Calculated properties

formula, case, theory, remark, result
amorphous In-Ga oxide (In:Ga = 1:1), "O atom (bonded to 2 In and 2 Ga at 1.86 to 2.53 Å), defect-free, quenched sample 4", r2SCAN with semicore states, such values missed their lab check; a learned potential made the glass, quadrupole coupling C_Q of ¹⁷O 4.00 MHz
"SiH3Cl/Ru(0001), clean surface", "coverage 0.99 per nm², reacted: split into SiCl (on Ru) and 3 × H (on Ru), 3 Si-H bonds opened", r2SCAN+rVV10, -, net Bader charge on the adsorbate's original atoms -0.07 e; work function change on adsorption 0.00 eV
F_O defect in amorphous InGaZnO4, "charge -1, as a fluoride ion, with two electrons trapped near it, with F bonded to Ga at 1.93 Å, In at 2.22 Å", r²SCAN, a learned potential made the glass, "highest harmonic wavenumber of the defect's atoms, with the host held 376 cm-1; Bader charge of that F -0.80 e"
SnF4(001), "reaction Sn(NMe2)2* + 2 F* → Sn vacancy + SnF2(NMe2)2(g) at a top Sn atom (originally bonded to 6 F), 1.65 nm² cell", RPBE//r2SCAN+rVV10, not checked against measurements; a state may be metastable, desorption energy of the etch product 0.90 eV
freestanding (101)-oriented monoclinic Hf0.5Zr0.5O2 (P21/c) thin film with a thickness of 3 cation layers, "Hf and Zr in alternate planes, bare", one-shot HSE06 on r2SCAN+rVV10 orbitals and geometries, "not checked against measurements; the film left that phase as it relaxed, and what it became depends on the search; the k-mesh can miss a band edge", ionisation energy (face with the higher vacuum level) 8.90 eV; ionisation energy (face with the lower vacuum level) 8.84 eV; electron affinity (face with the higher vacuum level) 3.28 eV; electron affinity (face with the lower vacuum level) 3.21 eV; computed band gap (counting any surface states) 5.63 eV
gas-phase reaction MoO2Cl2 + HI → MoO2ClI + HCl, -, r2SCAN-D4//ωB97X-D3(BJ), the same calculation in ωB97M-V missed its lab check on activation energies, "activation enthalpy at 298 K (from separated reactants, singlet path) 45.5 kJ/mol"
TiF2(ads) → TiF(ads) + F(ads) on TiN(100) with mixed N/Ti termination, -, harmonic transition-state theory on rev-vdW-DF2, this method missed its lab check on barriers, "log10 of the forward rate constant in s⁻¹ (200 °C) -3.1; log10 of the forward rate constant in s⁻¹ (300 °C) -0.2; log10 of the forward rate constant in s⁻¹ (400 °C) 1.9; log10 of the backward rate constant in s⁻¹ (300 °C, per site at unit coverages) 12.4"
wurtzite-phase Al0.67Sc0.33N(0001) layer between two platinum (111) contacts held at the same potential, "8 cation planes thick, ordered alloy with zigzag chains of the rarer cation, fcc Pt strained to fit the film, abrupt single-domain model, with Al in place of all the outermost cations at its top interface, polarized away from the top interface", r2SCAN+rVV10, the same calculation in HSE06 missed its lab check, electron barrier (interface that the polarization points away from) 1.96 eV; electron barrier (interface that the polarization points toward) 2.18 eV; hole barrier (interface that the polarization points away from) 1.35 eV; hole barrier (interface that the polarization points toward) 1.13 eV
gaseous GaF2Cl, name: chlorodifluorogallium, ωB97M-V without VV10//ωB97X-D3(BJ), -, dipole moment 1.11 D
gas-phase dissociative electron attachment e⁻ + RuMeCl2 → RuMeCl + Cl⁻, -, PBE0-D3(BJ)//ωB97X-D3(BJ), not checked against measurements; a ground state's spin is unsure, thermochemical threshold energy at 0 K 0.15 eV
dissociation of adsorbed WF3 into adsorbed WF2 and F on W(110), -, rev-vdW-DF2, this method missed its lab check, activation barrier from the adsorbed reactant 0.67 eV
α-Al2O3, "interstitial H complexed with a Mg atom occupying an Al lattice site (H_i–Mg_Al), charge +1, spin 1/2, about C1 symmetry, nucleus: H with 1 O at 0.99 Å, part of the defect, 2.35 Å from the atom with the most spin", HSE06, this charge is never the stable one, principal ¹H hyperfine value (smallest in size) -4.25 MHz; principal ¹H hyperfine value (middle in size) -4.49 MHz; principal ¹H hyperfine value (largest in size) 9.49 MHz